Computed values

compound, symmetry, case, theory, remark, result
monoclinic InAu2SbBi2, Cm, -, HSEsol, -, DOS within ~0.4 eV of EF 0.332 states/eV per atom
trigonal WTa4C2N3, P3m1, "neutral tantalum monovacancy (V(Ta)) (site 2 of 4), 40-atom cell", HSE06 hybrid DFT, -, DOS within ~0.4 eV of EF 0.166 states/eV per atom
hexagonal AuTi4SbN2, P-6m2, "neutral antimony monovacancy (V(Sb)), 32-atom cell, from the pure elements", DFT (PBEsol), "doubtful: the cell, or its vacuum, may be too small for this result", formation enthalpy 0.57 eV
B2 CoGa, Pm-3m, "Ta substituting for Co, 1 in 16", optPBE-vdW, -, DOS within ~0.4 eV of EF 0.642 states/eV per atom; spin polarization P close to the Fermi level 9.63 %; total magnetic moment per cell 5.095 Bohr magnetons; highest spin magnetic moment among all atomic sites 0.485 Bohr magnetons